Calculated properties

Compound & Symmetry & System & Functional & Remark & Result \\
\hline
VPd3Cu2 & - & (101) film, about 13 Å thick ({301} on the underlying tetragonal axes), with Au for the outermost Cu & PBEsol & - & density of states within about 0.2 eV of the Fermi level 0.761 states/eV per atom \\
ZrGeO₄ (zirconium germanate) & P2₁/c, No. 14 & - & r2SCAN+rVV10 & doubtful: it includes the strain energy of another functional's geometry & formation energy -2.78 eV per atom \\
VCr2Mn3 & P4/mmm & (110) surface, 9.9 Å film & BEEF-vdW & - & density of states within about 0.2 eV of the Fermi level 1.112 states/eV per atom \\
Ta₂WMo₈ & C2/m, No. 12 & (100) surface plane, d_slab = 15.5 Å & r2SCAN+SOC & doubtful: it includes the strain energy of another functional's geometry & surface energy 3.46 J/m² \\